Computed values

With r2SCAN+rVV10, we obtain for the band of the N-H stretch of weakly hydrogen-bonded NH bonded to two Si (one mode per cell) at the reacting site before the step N-H* + SiMe2(NMe2)2 → N-SiMe(NMe2)2* + CH4 on β-Si3N4(0001) with 6.0 NH2 and 6.0 NH per nm² (1.5 nm² cell) (remark: not checked against measurements) an infrared intensity (per cell, field normal to the surface) of 11 km/mol.
Calculations on the gas-phase dissociative electron attachment e⁻ + InMe(NH2)2 → In(NH2)2 + CH3⁻ with ωB97M-V//ωB97X-D3(BJ) (remark: not checked against measurements) yield a thermochemical threshold energy at 0 K of 2.73 eV.
Calculations on the reaction O-H* + HfCp(NMe2)3 → O-Hf(C5H5)(NMe2)2* + HNMe2 (HfCp(NMe2)3 = (cyclopentadienyl)tris(dimethylamido)hafnium) at a full inhibitor layer of methanethiol (bound by MeSH + OH* → CH3S* + H2O; 3.3 per nm²) on a-HfO2 slab with 6.7 surface OH per nm² (cell footprint 1.19 nm², gas pressure set to 10 Pa) with transition-state theory on optB88-vdW//r2SCAN+rVV10 (remark: not checked against measurements; a spectator ligand has slipped on or left its metal; one patch of a glass that a learned potential made; the top may be a constrained point on the way into the layer; with estimated vibrations) yield a log10 of the rate constant of the reaction from the adsorbed state in s⁻¹ (250 °C) of -8.3.
Calculations on a neutral Li atom interacting with a neutral Mn atom in vacuum (pair potential normalized to the Coulomb repulsion of the bare nuclei, lowest electronic state obtained) with scalar-relativistic r2SCAN (remark: not checked against measurements) yield a screening function (0.3 Å apart) of 0.196, a screening function (0.35 Å apart) of 0.155, a screening function (0.4 Å apart) of 0.125, a screening function (0.45 Å apart) of 0.102, a screening function (0.5 Å apart) of 0.0847 and a screening function (0.6 Å apart) of 0.0601.
With r2SCAN meta-GGA, we obtain for GaPd2La (Pnma) (r2SCAN-relaxed structure, c < b < a) a mean Fermi velocity of 3.79 ×10⁵ m/s.
Calculations on the gas-phase reaction Al(N(CH3)2)2(CH3O) → Al(N(CH3)2)(CH3N)(CH3O) + CH3 with r2SCAN-D4//PBE0-D3(BJ) (remark: not checked against measurements) yield a reaction enthalpy at 298 K of 326.3 kJ/mol.
With PBE0-D3(BJ)//ωB97X-D3(BJ), we obtain for the gas-phase dissociative electron attachment e⁻ + Ni(EtCp)H → Ni(EtCp) + H⁻ (remark: not checked against measurements) a thermochemical threshold energy at 0 K of 2.30 eV.
With r2SCAN meta-GGA, we obtain for ZnO (P63mc) (B4 structure, fully relaxed (pure) shear in the (10-11)[-12-10] system) a true shear stress (at 21% shear strain) of 7.19 GPa, a true shear stress (at 24.5% shear strain) of 7.88 GPa, a true shear stress (at 26.4% shear strain) of 7.99 GPa, a true shear stress (at 28% shear strain) of 7.95 GPa, a true shear stress (at 28.9% shear strain) of 7.69 GPa and a true shear stress (at 29.8% shear strain) of 7.35 GPa.
With GGA-PBEsol, we obtain for SrTiO3 (perovskite, 4 f.u. cell, 1 Ba in place of Sr) (coherent (110) film in the Pm phase at +2% in-plane strain, pseudocubic axes chosen so that a ≤ b) (remark: not checked against measurements; for one orientation of the dopants) a lattice constant a of 3.937 Å, a lattice constant b of 3.937 Å, a lattice constant c of 3.996 Å, a volume per formula unit of 61.90 Å³, a mean bond angle at the anions that join octahedra of 172.0 degrees and a largest deviation of a cell angle from 90° of 1.8 degrees.
Calculations on gaseous SnF4(thf) (name: tetrafluoro(tetrahydrofuran)tin) with B2GP-PLYP-D3(BJ)//ωB97X-D3(BJ) (remark: not checked against measurements) yield a vertical ionization energy of 11.63 eV, an adiabatic ionization energy (the cation is in loosely held pieces) of 10.16 eV, a vertical electron affinity of 0.29 eV, an adiabatic electron affinity (the anion is in loosely held pieces) of 1.70 eV and an anion vertical detachment energy (the anion is in loosely held pieces) of 4.31 eV.
Calculations on tetragonal (P42/nmc) ZrO2 with Sb on 12.5% of the cation sites and compensating vacancies on 3.12% of the O sites (stress-free, one quasi-random Zr28Sb4O62 cell) with r2SCAN+rVV10 (remark: the tetragonal cell is distorted, and is tetragonal only on average) yield an effective coordination number of Sb of 4.0, a mean bond length of Sb of 2.098 Å, an effective coordination number of Zr of 6.4, a mean bond length of Zr of 2.144 Å, an effective coordination number of O of 3.2 and a mean bond length of O of 2.141 Å.
With r2SCAN meta-GGA, we obtain for the polar Pca2₁ phase of Hf0.5Zr0.5O2 with 3.12 cat.% Zn and compensating vacancies on 1.56% of O sites (fully relaxed, single Zr16Hf15ZnO63 SQS) (remark: not checked against measurements) a calculated band gap (counting any defect levels) of 4.02 eV.